Simulation summary

formula & system & theory & remark & result \\
\hline
complex of one oxygen vacancy and 2 hydrogen atoms near the interface of amorphous SiO₂ with the β-Ga₂O₃(2̄01) substrate & β-Ga₂O₃, d = 1.0 Å from interface 1 & HSE & one site in one model; its depth differs with its charge; this method missed its lab check & isotropic Ga-69 hyperfine coupling of the atom with the most spin (charge state +1) 1579.4 MHz \\
an N vacancy near the interface of pseudomorphic Al0.5Ga0.5N on GaN(0001) & 3.6 Å into the GaN from interface 2, the N face, (000-1), of GaN against Al0.5Ga0.5N, at a site bonded to 4 Ga & HSE & one site in one model; this method missed its lab check & isotropic Ga-69 hyperfine coupling of the atom with the most spin (charge state +2) 83.3 MHz \\
Ga_Al substitutional defect near the Al₂O₃/Al₀.₂₅Ga₀.₇₅N(0001) interface & interface 1, Al₀.₂₅Ga₀.₇₅N (0001) (Ga face)/amorphous Al₂O₃, d = 1.7 Å into the Al₂O₃, site bonded to 5 O atoms & HSE & one site in one model; this method missed its lab check & isotropic Ga-69 hyperfine coupling of the atom with the most spin (charge state -1) 5815.3 MHz \\
dangling bond on a Ga atom back-bonded to two Sb and one O, near the interface between Al₂O₃ and GaSb(001) terminated by Ga & depth 0.0 Å in GaSb from interface 1, upper cation-terminated GaSb(001)/Al₂O₃ interface & HSE & one site in one model; this method missed its lab check & isotropic Ga-69 hyperfine coupling of the atom with the most spin (charge state 0) 3063.1 MHz \\